formula, space group, case, method, remark, result
Ta3NbRu4, P4/mmm, "Pt substituting for Ru (PtRu) (site 4 of 4), 12.5% Pt doping", DFT-r2SCAN, -, DOS within ~0.4 eV of EF 0.782 states/eV per atom
TaWMoSi6, I4mm, "neutral Ta-on-W antisite (TaW), 36-site supercell", DFT-HSE06, -, DOS within ~0.4 eV of EF 0.175 states/eV per atom
TaNb3O10, P1, "neutral Ta-on-Nb antisite (TaNb) (site 3 of 3), 28-atom supercell, referenced to the pure elements", DFT-HSE06, doubtful, defect formation energy -0.61 eV
In5AlP2As4, P3m1, "neutral P vacancy (VP) (next to 4 In), 48-atom supercell, referenced to the pure elements", DFT-HSE06, doubtful: it includes the strain energy of another functional's geometry, defect formation energy 2.74 eV
KIrF6, -, "(11-20) film, about 8 Å thick (on the ordered crystal's own axes), with Br for the outermost F", DFT-PBEsol, -, electron affinity (EA) 5.57 eV
Mn6Ga5, P63/mmc, "neutral Ga vacancy (VGa) (next to 2 Ga and 6 Mn), 44-site supercell", DFT-r2SCAN, -, DOS within ~0.4 eV of EF 0.594 states/eV per atom; spin polarization near EF -40.78 %; max. atomic spin moment ms 3.752 Bohr magnetons
MgMoFe4, F-43m, "neutral H interstitial (H_i), 24-site supercell", DFT-r2SCAN, doubtful, displacement d_max of the most displaced host atom 0.099 angstrom
CaMnCl4, -, "Cr substituting for Mn (CrMn) in a sheet, on 1 of 6 sublattice sites", DFT-r2SCAN, -, lattice parameter a 3.899 angstrom; unit-cell parameter b 6.712 angstrom; separation of the outermost nuclei along the surface normal 3.108 angstrom; average distance from the dopant site to its 6 nearest neighbors 2.575 angstrom; per-atom area change ΔA/A0 0.093 %
CaLa2Pd, Pnma, "(100) facet, 11.1 Å slab", r2SCAN+rVV10+SOC, doubtful: it includes the strain energy of another functional's geometry, surface energy per unit area 0.99 J/m²
LuCuCoAs2, F222, -, DFT-r2SCAN, -, DOS within ~0.4 eV of EF 0.473 states/eV per atom
La2Cu3Al, P63/mmc, "neutral La-on-Al antisite, 36-atom cell", HSE12s, -, DOS within ~0.4 eV of EF 0.510 states/eV per atom
tungsten disulphide (WS2), Pmn21, -, rVV10, -, DOS within ~0.4 eV of EF 0.314 states/eV per atom
Bi8Te3, C2/m, "Sn substituting for Bi (SnBi) (site 4 of 4), on 1 of 24 sublattice sites", PET-OMat-S (machine-learned potential), doubtful: it includes the strain energy of another functional's geometry, substitution energy 0.25 eV
HgZn4S3Te2, Cm, "(010) facet, 8.1 Å slab", HISS, -, theoretical min. direct gap 2.985 eV
Ti2Ag, I4/mmm, "Ir substituting for Ti (IrTi), on 1 of 18 sublattice sites", PET-OMat-S (machine-learned potential), -, substitution energy -0.44 eV
InAl2As3, Cc, "B substituting for Al (BAl) (site 1 of 2), on 1 of 12 sublattice sites", PET-OMat-S (machine-learned potential), -, substitution energy 2.00 eV